First-principles data

ZnSn2F6 [P2_1/c] by r²SCAN => bulk/shear modulus ratio 1.55, longitudinal sound velocity v_L 2.21 km/s, transverse wave speed c_T 1.30 km/s, average sound velocity 1.44 km/s, Debye temp. 163 K, amorphous limit of the lattice thermal conductivity 0.39 W/(m·K)
CuMg2InS4 [I-42m] by r²SCAN => mean Cu Bader volume 14.7 Å^3, mean Mg Bader volume 6.3 Å^3, mean In Bader volume 18.9 Å^3, mean S Bader volume 32.3 Å^3